Computed values

At the r2SCAN level, La3 Si4 [Immm, #71] shows an atomic volume of 24.0 Å³ per atom.

According to r2SCAN, Y5As4S [Immm] has a crystallographic density D_x of 5.37 g/cm^3, a decomposition energy ΔE_d (compound minus competing phases) of 5 meV per atom, a cohesive energy of 5.44 eV per atom and an electronic density of states at the Fermi level N(E_F) of 0.18 per eV per atom.

At the r2SCAN level, Er6C3Te2 [C2/m] shows a bulk modulus B_0 of 82 GPa.

At the r2SCAN+rVV10 level, the (112) surface of CaHf(AsO4)2 [C2/m] shows a surface energy γ of 0.77 J/m².

According to r2SCAN+rVV10, Cs2TeOF4 [Cmcm] has a net magnetic moment μ of 0.00 μ_B/atom.

According to r2SCANh, Cs2 Hg1 Si1 Te4 [I-42m, #121] has an enthalpy of formation of -0.71 eV per atom.

According to r2SCAN, with independent particles, Ba1 Ni5 Sb3 [Cmcm, #63] has a 365 nm k value of the film of 1.46 and a film refractive index at 365 nm of 2.22.

At the Pollmann-Büttner model on r2SCAN+rVV10, with the ions' screening level, aluminium phosphate [I-4, #82] shows a direct exciton binding energy including phonon screening of 0.9526 eV and a direct exciton radius including ionic screening of 2.4 angstrom.

According to HSE06, double perovskite Ca2ScTaO6 has a theoretical energy gap of 5.46 eV.

At the r2SCAN level, Ba1 Hg2 Mg3 [C2/m, #12] shows a shear elastic modulus of 15 GPa and a Young modulus of 40 GPa.

According to r2SCAN+U, potassium nickel phosphate [Pna21, #33] has an enthalpy of formation of -2.20 eV per atom.

According to r2SCAN, the (131) face of Rh1 S5 Y6 [C2/m, #12] has a surface energy γ of 0.78 J/m².